DFT results

Cu3Au-type Au3Li (1 1 1), film 6.9 angstroms in thickness
functional: DFT (PBE)
remark: doubtful: it includes the strain energy of another functional's geometry
surface energy σ: 0.68 J/m²

Ge3N4 (space group #220)
functional: HSE06 hybrid DFT
computed max. energy gap near EF: 3.291 eV
computed HOMO-LUMO energy gap ΔEHL: 3.291 eV

Si4TiV (space group #22)
functional: DFT (PBEsol)
density of states within about 0.4 eV of the Fermi energy: 0.362 states/eV per atom

O4SiSn (space group #113), neutral Si monovacancy (V(Si)), 24-atom cell, μi = μi(pure element)
functional: DFT (PBE)
defect formation energy: 12.97 eV

S4SnZr (space group #10)
functional: r2SCAN+D3(BJ)
average volume per atom: 23.0 Å3/atom

IrLaSi3 (space group #107)
functional: RPBE
density of states within about 0.2 eV of the Fermi energy: 0.310 states/eV per atom

In8AlGaP6As4 (space group P1)
functional: DFT (PBE)
remark: doubtful: the gap is so narrow that the bands may be inverted
effective mass of electrons: 0.02 m_0

Ba2LaO6Ta (space group #148), neutral Ba monovacancy (V(Ba)), 30-atom cell, μi = μi(pure element)
functional: r2SCAN+D3(BJ)
defect formation energy: 9.55 eV